DFT results

LaV0.625Sc0.375O3 (P21/c), random alloy; hybrid DFT (HSE06); computed band gap Eg: 2.7 eV
SrSi0.125Ge0.875O3 (C2/c), random alloy; hybrid DFT (HSE06); computed band gap Eg: 5.3 eV
CuSc0.733Ga0.267O2 (R-3m), random solid solution; hybrid DFT (HSE06); computed band gap Eg: 3.4 eV
CuAl0.875In0.125Se2 (I-42d), random solid solution; hybrid DFT (HSE06); computed band gap Eg: 2.0 eV
Fe5O7 (C2/m); DFT (r2SCAN); computed band gap Eg: 0.0 eV
Cd0.95Sn0.05Se (P63mc), random alloy; hybrid DFT (HSE06); computed band gap Eg: 1.1 eV
delafossite silver nickel oxide (R-3m); DFT (r2SCAN); computed band gap Eg: 0.0 eV
Sr2YSbO6 (Fm-3m); DFT (r2SCAN); computed band gap Eg: 4.6 eV
Ta1.75Ru0.25O5 (C2/c), random solid solution; hybrid DFT (HSE06); computed band gap Eg: 2.6 eV
Al0.923B0.077As (F-43m), random solid solution; hybrid DFT (HSE06); computed band gap Eg: 2.0 eV
Ce2OBr3 (C2/m); r2SCAN+rVV10; computed band gap Eg: 0.4 eV
SrTiVO5 (C2/c); DFT (r2SCAN); computed band gap Eg: 0.0 eV
Y0.75Sc1.25O3 (Ia-3), random solid solution; hybrid DFT (HSE06); computed band gap Eg: 5.8 eV
Cu2VAsO7 (C2/c), random solid solution; hybrid DFT (HSE06); computed band gap Eg: 3.6 eV
Nb1.25Fe0.75O5 (C2/c), random solid solution; hybrid DFT (HSE06); computed band gap Eg: 1.6 eV
LuV0.75Co0.25O3 (Pnma), random solid solution; hybrid DFT (HSE06); computed band gap Eg: 1.7 eV
ZnSnSb1.792P0.208 (I-42d), random solid solution; hybrid DFT (HSE06); computed band gap Eg: 0.6 eV
ZnSiAs0.75P1.25 (I-42d), random solid solution; hybrid DFT (HSE06); computed band gap Eg: 1.8 eV
GdV0.625Ga0.375O3 (Pnma), random solid solution; hybrid DFT (HSE06); computed band gap Eg: 2.5 eV
Sr2V0.25Ru0.75O4 (I4/mmm), random solid solution; hybrid DFT (HSE06) (remark: One of its two starts of the spins gave no result, and may have been far lower, so its energies are only upper limits); computed band gap Eg: 1.1 eV
Ti0.633Zr0.367S3 (P21/m), random solid solution; hybrid DFT (HSE06); computed band gap Eg: 1.4 eV
La0.5Y0.5ScO3 (Pnma), random solid solution; hybrid DFT (HSE06); computed band gap Eg: 6.0 eV
BaMnSbF (P4/nmm); r2SCAN+rVV10; computed band gap Eg: 1.1 eV
LaY0.75Pd0.25O3 (Pnma), random alloy; hybrid DFT (HSE06); computed band gap Eg: 1.6 eV